DFT results

Compound; Symmetry; Case; Functional; Remark; Electron affinity χ [eV]
B2NAs; C2; sheet, 1 layer; r2SCAN+rVV10; -; 3.88
Cs2UO4; I4/mmm; (100) surface, 4.4 Å film; HSE06; -; 0.86
Ba3Sc2Bi4; C2/m; (110) surface, 13.8 Å film; r2SCAN; -; 2.77
orthorhombic Cd2SnO4(010) slab; Pbam, #55; 9.9 Å thick layer; vdW-DF-cx; -; 5.16
ZnSnSbBi; -; slab model of the (11-20) surface, film thickness ~9 Å, plane indexed on the ordered lattice, As replacing the outermost Bi atoms; HSE06; -; 4.36
monoclinic ZnSnPSb(010) slab; Cc, #9; 12.7 Å thick layer; HISS; -; 4.29
scrutinyite (PbO2); -; (010) face, 5.9 Å thick layer; r2SCAN+rVV10; -; 6.95
trigonal BeCdSSe(11-20) slab; P3m1, #156; 9.5 Å thick layer; r2SCAN+rVV10; -; 3.46
rhombohedral YZnAsO(11-20) slab; R-3m, #166; 3.9 Å thick layer; HSE06; -; 2.83
CdI2-type CaI2; -; ultrathin sheet, 2-layer-thick film; HSE12; -; 2.29
ordered Hg0.5Zn0.5S; -; slab model of the (11-20) surface, film thickness ~8 Å, plane indexed on the ordered lattice, Te replacing the outermost S atoms; HSE06; -; 3.60
tetragonal Li2PbGeSe4(100) slab; I-42m, #121; 6.8 Å thick layer; optB86b-vdW; -; 4.41
monoclinic In2Te5; C2/m, #12; ultrathin sheet, 3-layer-thick film; r2SCAN+D3(BJ); -; 4.06
HfTiSe4; -; sheet; r2SCAN; -; 5.39
orthorhombic ordered Cd0.2Zn0.8S0.6Te0.4(010) slab; Imm2, #44; 6.1 Å thick layer; HSE06; -; 3.56
KAgF6; R-3m; (11-20) surface, 7.7 Å film; HSEsol; -; 7.77
rhombohedral NaScS2(11-20) slab; R-3m, #166; 7.4 Å thick layer; HISS; -; 2.53
orthorhombic CsO(110) slab; Cmce, #64; 13.3 Å thick layer; HSE06; -; 0.64
monoclinic CdZn2Se3(010) slab; Cc, #9; 12.3 Å thick layer; HISS; -; 3.75
Cu2GeS3; Cmc21; (110) surface, 11.1 Å film; r2SCAN+rVV10; -; 4.24
tetragonal Ba3Lu2O6(101) slab; I4/mmm, #139; 4.2 Å thick layer; EV93; -; 1.67
orthorhombic YMoO3(001) slab; Pnma, #62; 10.4 Å thick layer; r2SCAN; not the ground state; 2.44
tetragonal ordered In0.5Ga0.5As(100) slab; P-4m2, #115; 14.5 Å thick layer; HSE06; -; 4.01
orthorhombic SnSi2Ge3(110) slab; Cmc2_1, #36; d_slab = 7.9 Å, hydrogen termination; LDA; -; 3.08
orthorhombic Al5NP3As(100) slab; Imm2, #44; 3.8 Å thick layer; HSE06; -; 3.77
monoclinic As2Se3; C2/m, #12; ultrathin sheet, 1L; r2SCAN+rVV10; -; 4.37
monoclinic InAl2P2As(010) slab; Cm, #8; 4.0 Å thick layer; HSE06; -; 3.43
monoclinic SbGaSe2Te; Pm, #6; ultrathin sheet, 2-layer-thick film; v2-sregTM; doubtful; 5.44
monoclinic RhNbSe2Te2; Pm, #6; ultrathin sheet, 1L; rev-vdW-DF2; doubtful; 4.93
trigonal MgZn2O3(11-20) slab; P-3m1, #164; 7.5 Å thick layer; optB88-vdW; -; 4.28
ThNiPb; F-43m; (110) surface, 13.9 Å film; r2SCAN+rVV10; -; 3.49
Sr3Bi2; P-3m1; (11-20) surface, 5.6 Å film; r2SCAN+SOC; -; 2.68